With LAK on r2SCAN geometries, we obtain for an O atom (bonded to 4 Zn; 3.22 Å from the defect) at an O vacancy (charge 0; the missing O was bonded to 4 Zn; nearest metals Zn at 1.3 Å, Zn at 1.7 Å, Zn at 1.8 Å, Zn at 2.9 Å and Zn at 3.5 Å) in amorphous Ga-Zn-O with Ga:Zn = 1:5 (remark: such values missed their lab check; a learned potential made the glass) a C_Q (e²qQ/h) of ¹⁷O of -1.64 MHz.